Simulation summary

formula & system & functional & remark & result \\
\hline
•Ga≡N3 defect near the Si3N4/GaN(1-100) interface & 0.6 Å into the GaN from interface 1 & HSE06 hybrid DFT & one site in one model; this method failed its lab check on Si and SiC & (+1/0) charge transition level above the VBM of GaN 3.06 eV \\
an O vacancy with added F near the interface of Al2O3 on GaN(0001) & 1.1 Å into the amorphous Al2O3 from interface 1, the Ga face, (0001), of GaN against Al2O3 & TASK & one site in one model; a metastable level in HSE06; includes a wider rearrangement of the stack; the same calculation in HSE06 missed its lab check & (+1/0) charge transition level above the VBM of GaN 3.08 eV \\
interstitial hydrogen close to the interface between pseudomorphic Al0.5Ga0.5N and GaN(0001) & 2.4 Å into the Al0.5Ga0.5N from interface 1, the Ga face, (0001), of GaN against Al0.5Ga0.5N, bonded to 1 N at charge +1, bonded to 1 Al + 2 Ga at charge -1 & r2SCAN meta-GGA & one site in one model; one charge is only metastable; the same calculation in HSE06 missed its lab check & (+1/0) charge transition level above the VBM of GaN 2.85 eV \\
V_GaH_2 complex near the Al2SiO5/GaN(0001) interface & 3.5 Å into the GaN from interface 1, the Ga face, (0001), of GaN against Al2SiO5 & r2SCAN meta-GGA & one site in one model; a metastable level in HSE06; a broken-symmetry spin state; the same calculation in HSE06 missed its lab check & (+1/0) charge transition level above the VBM of GaN 0.07 eV \\
Ga vacancy with added 2 H near the interface of SiO2 on the polar faces of GaN & 3.3 Å into the GaN from interface 1, the Ga face, (0001), of GaN against SiO2 & HISS & one site in one model; the same calculation in HSE06 missed its lab check & (0/-1) charge transition level above the VBM of GaN 1.26 eV \\
an O vacancy near the interface of HfO2 on GaN(0001) & 3.7 Å into the amorphous HfO2 from interface 1, the Ga face, (0001), of GaN against HfO2, at a site bonded to 3 Hf & HSE06 hybrid DFT & one site in one model; one charge is only metastable; the glass itself may hold the carrier; not converged with the cell's size; this method missed its lab check & (+1/0) charge transition level above the VBM of GaN 4.07 eV; E_CBM(GaN) − ε(+1/0) -0.86 eV; (+1/0) charge transition level above the VBM of amorphous HfO2 4.94 eV; CTL (+1/0) depth below the a-HfO2 CBM 0.62 eV \\